r2SCAN meta-GGA run on Sc2C (space group No. 164), biaxially strained by -1.5% in the (0001) plane finished: volume = 17.6 Å^3/atom
r2SCAN+SOC run on TiNbBi (space group No. 129) finished: volume = 19.7 Å^3/atom
r2SCAN meta-GGA run on YAgGa (space group No. 12) finished: volume = 21.0 Å^3/atom
HSE06 hybrid DFT run on InGa2BP4 (space group Imm2) finished: volume = 19.2 Å^3/atom